Calculated properties

Q: What does transition-state theory on optB88-vdW//r²SCAN+rVV10 give for the reaction O-H* + Hf(OiPr)4 → O-Hf(OiPr)3* + iPrOH (Hf(OiPr)4 = tetraisopropoxohafnium) on amorphous SiO2 with 4.1 OH per nm² (1.45 nm² cell, gas at 10 Pa) (remark: not checked against measurements; one patch of a glass that a learned potential made; the slab has a lower form)?
A: The Arrhenius activation energy of desorption of the gaseous product (250 °C) is 0.91 eV and the log10 of the rate constant of desorption of the gaseous product in s⁻¹ (250 °C) is 8.9.

Task: estimate the transition-state theory on HSE06-D3(BJ)//r²SCAN+rVV10 result for the reaction NH2* + BuSH → SBu* + NH3 (BuSH = butanethiol) on aminated m-HfO2(001) with 3.8 bridging NH2/nm² and 3.8 bridging OH/nm² (surface cell area 1.06 nm², p = 10 Pa) (remark: not checked against measurements; the slab has a lower form).
Answer: Arrhenius activation energy of desorption of the gaseous product (250 °C) 0.42 eV and log10 of the rate constant of desorption of the gaseous product in s⁻¹ (250 °C) 12.2

Q: What does transition-state theory on HSE06-D3(BJ)//r²SCAN+rVV10 give for the reaction N-H* + Hf(NMe2)4 → N-Hf(NMe2)3* + HNMe2 (Hf(NMe2)4 = tetrakis(dimethylamido)hafnium) on amorphous Si3N4 slab terminated by F (4.3 per nm²) and NH (4.3 per nm²) (surface cell area 1.16 nm², p = 10 Pa) (remark: not checked against measurements; its edge-sharing tetrahedra may be unusually reactive; one patch of a glass that a learned potential made; the slab has a lower form; with estimated vibrations)?
A: The Arrhenius activation energy of desorption of the gaseous product (250 °C) is 0.77 eV and the log10 of the rate constant of desorption of the gaseous product in s⁻¹ (250 °C) is 10.1.

Task: estimate the transition-state theory on r²SCAN+rVV10 result for the reaction C4H12NOSi* + H* → C4H13NOSi at a full inhibitor layer of bis(dimethylamino)dimethylsilane (bound by SiMe2(NMe2)2 + H* → SiC4H12N* + C2H7N; 1.4 per nm²) on Cu2O(100) with 5.6 bridging OH per nm² (a model of copper's native oxide) (1.43 nm² cell) (remark: this method missed its lab check on layers' densities and losses; its electronic state is in doubt).
Answer: Arrhenius activation energy of desorption of the gaseous product (250 °C) 1.66 eV, log10 of the prefactor of desorption of the gaseous product in s⁻¹ (250 °C) 19.7 and log10 of the rate constant of desorption of the gaseous product in s⁻¹ (250 °C) 3.7

Task: estimate the transition-state theory on rev-vdW-DF2//r²SCAN+rVV10 result for the reaction O-H* + Ru(EtCp)2 → O-Ru(EtCp)* + EtCpH (Ru(EtCp)2 = bis(ethylcyclopentadienyl)ruthenium) at a full inhibitor layer of (dimethylamino)trimethylsilane (bound by SiMe3(NMe2) + H* → SiC3H9* + C2H7N; 2.7 per nm²), less one molecule per cell, on amorphous Al2O3 with 7.2 OH/nm² (surface cell area 1.11 nm², p = 10 Pa) (remark: not checked against measurements; one patch of a glass that a learned potential made; the slab has a lower form; with estimated vibrations).
Answer: Arrhenius activation energy of desorption of the gaseous product (250 °C) 1.01 eV and log10 of the rate constant of desorption of the gaseous product in s⁻¹ (250 °C) 10.4

Q: What does transition-state theory on ωB97M-V//r²SCAN+rVV10 give for the reaction O-H* + Hf(MeCp)2Me(OMe) → O-Hf(MeCp)2(OMe)* + CH4 (Hf(MeCp)2Me(OMe) = methoxo(methyl)bis(methylcyclopentadienyl)hafnium) on amorphous Ta2O5 with 4.7 OH per nm² (1.27 nm² cell, gas at 10 Pa) (remark: not checked against measurements; one patch of a glass that a learned potential made; the slab has a lower form)?
A: The Arrhenius activation energy of desorption of the gaseous product (250 °C) is 0.12 eV and the log10 of the rate constant of desorption of the gaseous product in s⁻¹ (250 °C) is 12.1.